r2SCAN+rVV10 predicts that an individual Cu atom on the (110) surface of Ag (remark: this method missed its lab check on barriers) has a hopping diffusion barrier in the easiest direction of 0.273 eV, a hopping diffusion barrier in the second easiest direction of 1.256 eV and a barrier for exchange with a surface atom of 0.287 eV. HSE06//r2SCAN+rVV10 gives isolated In_ad on Cl:Si(100)-(2×1) (one Si–Cl bond per dimer atom) (remark: the same calculation in r2SCAN+rVV10 missed its lab check on barriers; may depend on the cell and k-mesh) a hopping diffusion barrier in the easiest direction of 0.279 eV and a hopping diffusion barrier in the second easiest direction of 0.322 eV. RPBE predicts that a single Co adatom on Mo(110) covered by one pseudomorphic Cu layer (remark: not checked against measurements; a lower route may have been missed; a lower site may have been missed; the adatom is metastable, as it's lower once it enters or rearranges the surface; it may sink or react before it hops; it's partly embedded in the top layer; the added element's arrangement is assumed) has a hopping diffusion barrier in the easiest direction of 0.546 eV. RPBE predicts that a single Ti adatom on Ta(110) under 1.5% of biaxial compression (remark: not checked against measurements; functionals disagree on its spin) has a hopping diffusion barrier in the easiest direction of 0.204 eV. RPBE gives an individual Pb atom on the (100) surface of Rh (remark: the same calculation in r2SCAN+rVV10 missed its lab check on barriers) a hopping diffusion barrier in the easiest direction of 0.449 eV. RPBE gives Co/Cu(111) (single Co adatom, 0.25 ML N) (remark: not checked against measurements; the adatom is metastable, as it's lower once it enters or rearranges the surface; it may sink or react before it hops; functionals disagree on its spin; the added element's arrangement is assumed) a hopping diffusion barrier in the easiest direction of 0.847 eV. DFT (PBEsol) predicts that a single Cu adatom on two layers of pseudomorphic Ni on Ru(0001) (remark: not checked against measurements; the search for paths was incomplete; the adatom is metastable, as it's lower once it enters or rearranges the surface; a saddle lies slightly off the traced path; a lower route may have been missed; it's partly embedded in the top layer; the added element's arrangement is assumed) has a hopping diffusion barrier in the easiest direction of 0.338 eV. RPBE gives an individual Sn atom on the (111) surface of Pt (remark: the same calculation in r2SCAN+rVV10 missed its lab check on barriers) a hopping diffusion barrier in the easiest direction of 0.161 eV. RPBE gives an individual Si atom on the (111) surface of Au (remark: the same calculation in r2SCAN+rVV10 missed its lab check on barriers) a hopping diffusion barrier in the easiest direction of 0.160 eV. DFT (PBEsol) gives an individual Co atom on the (110) surface of Al (remark: the same calculation in r2SCAN+rVV10 missed its lab check on barriers; the adatom is metastable, as it's lower once it enters or rearranges the surface) a hopping diffusion barrier in the easiest direction of 0.746 eV, a hopping diffusion barrier in the second easiest direction of 1.739 eV and a barrier for exchange with a surface atom of 0.408 eV. RPBE predicts that an individual Ti atom on the (100) surface of Nb (remark: the same calculation in r2SCAN+rVV10 missed its lab check on barriers; functionals disagree on its spin) has a hopping diffusion barrier in the easiest direction of 0.514 eV. rev-vdW-DF2 predicts that an isolated Na adatom on single-layer MoSe2 (remark: the same calculation in r2SCAN+rVV10 missed its lab check on barriers) has a hopping diffusion barrier in the easiest direction of 0.062 eV.